We ran r²SCAN on a substitutional Si atom neighboring F in an interstitial position in diamond-cubic germanium [Fd-3m] (experimental lattice constants, q = +1) (remark: such values missed their lab check; one k-point can split like atoms by about 0.3 eV) and found that its initial-state contribution to the Ge 2p XPS binding-energy shift from the pristine crystal, averaged over 4 atoms 4.5 Å from the defect centre is 0.27 eV and its initial-state shift in Ge 2p core-electron binding energy (ΔCEBE) from its perfect-crystal value, for a single atom 4.6 Å from the defect center is 0.26 eV.

We ran r²SCAN on a Sn substitutional on Ge neighboring H in an interstitial position in zinc-blende Si0.5Ge0.5 (chemically ordered alloy, defect charge -1) (remark: such values missed their lab check; one k-point can split like atoms by about 0.3 eV) and found that its initial-state contribution to the Ge 2p XPS binding-energy shift from the pristine crystal, averaged over 3 atoms 2.5 Å from the defect centre is -0.50 eV and its initial-state contribution to the Ge 2p XPS binding-energy shift from the pristine crystal, averaged over 4 atoms 4.6 Å from the defect centre is -0.23 eV.

When a N substitutional on O in alpha-quartz germanium dioxide (q = -1) is calculated with r²SCAN (remark: such values missed their lab check), the initial-state shift in Ge 2p core-electron binding energy (ΔCEBE) from its perfect-crystal value, for a single atom 3.1 Å from the defect center is -0.56 eV, the initial-state shift in O 1s core-electron binding energy (ΔCEBE) from its perfect-crystal value, for a single atom 3.1 Å from the defect center is -0.96 eV, the initial-state shift in Ge 2p core-electron binding energy (ΔCEBE) from its perfect-crystal value, for a single atom 3.2 Å from the defect center is -0.69 eV, the initial-state shift in O 1s core-electron binding energy (ΔCEBE) from its perfect-crystal value, for a single atom 3.3 Å from the defect center is -0.64 eV, the initial-state shift in O 1s core-electron binding energy (ΔCEBE) from its perfect-crystal value, for a single atom 3.4 Å from the defect center is -0.53 eV and the initial-state shift in O 1s core-electron binding energy (ΔCEBE) from its perfect-crystal value, for a single atom 3.5 Å from the defect center is -0.52 eV.